DFT results

## NiLa10Sb5 in #26
r2SCAN+rVV10 results
heat of formation: -1.03 eV atom⁻¹